Computed values

crystal & system & theory & remark & log10 of the uptake rate on TiN(100) over that on SiO2 (150 °C) & log10 of the uptake rate on TiN(100) over that on SiO2 (250 °C) & log10 of the uptake rate on TiN(100) over that on SiO2 (350 °C) \\
\hline
clean TiN(100) vs. a-SiO$_{2}$ with 4.1 OH/nm² & initial uptake of bis(tert-butylimido)bis(dimethylamido)molybdenum after the inhibitor butylphosphonic acid (100 Pa; a full layer wherever it stays), precursor pressure at the surface 10 Pa & transition-state theory on optB88-vdW//r2SCAN+rVV10 (no better than guessing on published processes) & r2SCAN+rVV10 missed its lab check on sticking probabilities; first steps on ideal surfaces, not a film's selectivity; one patch of a glass that a learned potential made; the slab has a lower form; this approach missed its lab check on selectivity; uptake on SiO2 is rough; uptake on TiN(100) is rough & -113.6 & -93.5 & -78.8 \\